DFT results

Formula & Space group & System & Method & Result \\
\hline
Hf7AlN2 & Fm-3m & - & HSE06 & DOS near E$_F$ (about ±0.2 eV) 0.752 states/eV per atom; Voigt–Reuss–Hill shear modulus 62.88 GPa; E$_{VRH}$ 166.5 GPa; elastic stiffness c11 236.0 GPa; elastic stiffness c12 118.9 GPa; elastic stiffness c44 65.95 GPa \\
Y5Se7 & C2/m & on the lattice of Y5S7 & r2SCAN & average nearest-neighbor distance 2.728 Å; average first-shell bond length around the Se site 2.789 Å \\
Zr$_4$N$_2$O$_5$ & I4cm, tetragonal & +2% biaxial strain parallel to (110) & r2SCAN+rVV10 & volume 12 Å³ per atom \\
MgCd$_5$Te$_6$ & P3m1, trigonal & constrained to the MgZn$_5$Te$_6$ lattice & r2SCAN & average nearest-neighbor distance 2.668 Å; mean bond length between the Cd site and its 4 nearest neighbours 2.683 Å \\